BLYP predicts that a freestanding sheet of F8 Hf1 Sn2 has an electron affinity (EA) of 1.43 eV. GGA-PBEsol predicts that the rhombohedral Ga1 Ge1 Sb1(11-20) surface (No. 166) (8.4 Å thick film) has a work function of 4.53 eV. HSE06 hybrid DFT gives N substituting for O in Y2BiO2 (I4/mmm) (1 in 10) a substitutional energy of 4.29 eV. GGA-PBEsol gives Be substituting for Cu in CuAl2O4 (Fd-3m) (1 in 4) a lattice parameter a of 7.992 Å, a ⟨d⟩ from the doped site to its 4 NNs of 1.762 Å and a volume change per atom of -3.188 %. DFT-LDA gives the tetragonal Au1 Ga1 Zn2(1 1 0) surface (No. 123) (12.3 Å thick film) (remark: doubtful: it includes the strain energy of another functional's geometry) a surface energy of 0.72 J/m². rev-vdW-DF2 gives Hf substituting for Ta (site 3 of 3) in Ta3TiVC5 (R3m) (1 in 12) (remark: doubtful: it includes the strain energy of another functional's geometry) a substitutional energy of -0.78 eV. v2-sregTM predicts that the tetragonal Al1 La5 Zn4(1 0 1) surface (No. 123) (10.9 Å thick film) has an average DOS within approximately ±0.2 eV of the Fermi level of 0.977 states/eV per atom. r2SCAN+rVV10 gives the orthorhombic Ag1 S1 Se2 Sr1 Y1(1 1 0) surface (No. 63) (3.9 Å thick film) a surface energy of 0.87 J/m².